Simulation summary

DFT-PBEsol predicts that the 8-formula-unit BaTiO₃ perovskite supercell with 2 Hf substituted for Ti (one quasi-random cell, stress-free, space group Cm, pseudocubic axes a ≤ b ≤ c, single domain at 0 K and fixed strain) (remark: the same calculation in r2SCAN+rVV10 missed its lab check; the cell is polar, so this may be a frozen ferroelectric's response) has a mean static permittivity of 42.7, a static permittivity along a of 49.9, a static permittivity along b of 49.9 and a static permittivity along c of 28.2.
DFT (r2SCAN) gives Ca-doped m-HfO₂ (P21/c), 6.25 cat% Ca, with 3.12% compensating O vacancies (clamped to the polar phase's (001) plane at 0% biaxial strain, in its own lowest orientation, one quasi-random Hf30Ca2O62 cell) (remark: not checked against measurements) a mean static permittivity (at fixed strain) of 17.3, a static permittivity normal to the film (at fixed strain, with its long axis along the film's normal and its twofold axis in the film's plane) of 15.1, a mean optical permittivity of 4.45, a lowest principal static permittivity (at fixed strain) of 14.7, a middle principal static permittivity (at fixed strain) of 18.2 and a highest principal static permittivity (at fixed strain) of 18.9.
DFT-PBEsol gives the polar Pca2₁ phase of Hf₀.₂₅Zr₀.₇₅O₂ with 12.5 cat.% Y and compensating vacancies on 3.12% of O sites (stress-free, one quasi-random Zr21Hf7Y4O62 cell) (remark: a more distorted form of the stress-free polar phase is lower) a mean static permittivity (at fixed strain) of 26.5, a static permittivity along the long axis a (at fixed strain) of 22.8, a static permittivity along b (at fixed strain) of 26.0 and a static permittivity along the polar axis c (at fixed strain) of 30.6.
hybrid DFT (HSE06) predicts that the monoclinic P21/c phase of Hf₀.₅Zr₀.₅O₂ with 6.25 cat.% Ge and an uncompensated O-vacancy site fraction of 3.12% (stress-free, one quasi-random Hf15Zr15Ge2O62 cell) (remark: not checked against measurements) has a mean static permittivity (at fixed strain) of 18.5, a mean optical permittivity of 4.47, a lowest principal static permittivity (at fixed strain) of 16.2, a middle principal static permittivity (at fixed strain) of 19.0 and a highest principal static permittivity (at fixed strain) of 20.3.